| formula | space group | case | functional | result |
|---|---|---|---|---|
| aluminum gallium nitride (AlGaN2) | P3m1 | uniaxial [1-100] strain of -1% | GGA-PBE | average strain perpendicular to the loading direction 0.239 % |
| platinum cobalt nickel silicide (PtCoNi2Si2) | P3m1 | - | PET-OMat-S (machine-learned potential) | softest optical mode frequency at q = 0 (negative if unstable) 112.4 1/cm |